- I-for-Si substitution at one site 4.5 Å below the Si-terminated hexagonal MoSi2(10-11) surface: RPBE on rescaled rev-vdW-DF2 geometries (remark: the same calculation in rev-vdW-DF2 missed its lab check on pure metals) energy to replace one silicon atom with iodine, referred to gaseous HI less half a molecule of H2 and to solid silicon 5.01 eV
- La_Ta substitutional defect in amorphous Ir45Ta55, mean over sites: r2SCAN (remark: not checked against measurements; a learned potential made the glass; only 2 sites gave a value) E_sub with μ_La and μ_Ta set to the bulk elements 3.09 eV